DFT results

* PbSi5C4Ge2 (P3m1): PBEsol ΔH_f 0.44 eV per atom